Computed values

## Sc2Au4ZnGa (space group R-3m), (11-20) facet, film 4.6 angstroms in thickness
hybrid DFT (HSE06) results
near-Fermi-level density of states (DOS, window half-width ≈ 0.2 eV): 0.488 states/eV per atom

## Sc5AsSe4 (space group Immm), neutral Se-on-Sc antisite (site 2 of 3), 30-atom cell
hybrid DFT (HSE06) results
near-Fermi-level density of states (DOS, window half-width ≈ 0.4 eV): 0.317 states/eV per atom

## ScSbO3 (space group R3m)
DFT (r2SCAN) results
average electron effective mass: 0.61 m0

## MnFe2Ni (space group R-3m)
HISS results
net magnetic moment μ: 2.5 μ_B/atom

## Mo2O2I7Cl (space group P1)
rev-vdW-DF2 results
remark: doubtful: the cell and its end members may not have kept one structure
enthalpy of mixing ΔH_mix from the I4 end members MoOCl4 and MoOI4: 3.629 meV/atom

## 1T-HfTe2 (space group P-3m1), sheet, 2 layers
DFT (LDA) results
near-Fermi-level density of states (DOS, window half-width ≈ 0.2 eV): 0.261 states/eV per atom

## Ta3NbNi2Si4 (space group Cm)
BLYP results
theoretical E_gap: 0.0 eV

## La3Y2LuO9 (space group P3m1), point defect N_O (next to 2 La, 1 Lu and 1 Y), 11.1% N-doped
TASK results
cell spin magnetic moment: 1 μ_B